Simulation summary

| Compound | Case | Method | Remark | Quadrupole coupling C_Q of ¹⁷O [MHz] |
|---|---|---|---|---|
| a-InGaZnO4 obtained at a quenching rate of 270 K ps⁻¹ | O atom (bonded to 1 In, 1 Ga and 1 Zn; 3.44 Å from the defect) at an O vacancy (charge +2; the missing O was bonded to 3 In and 1 Zn; nearest metals In at 1.8 Å, Zn at 2.2 Å, In at 2.4 Å, In at 2.6 Å and Zn at 3.3 Å) | HSE06 on r2SCAN geometries | such values missed their lab check; a learned potential made the glass; includes a lasting rearrangement of the glass | 5.35 |